formula; space group; method; volume [Å³/atom]
La5LuAs6; C2/m; SevenNet-0 (machine-learned potential); 28.3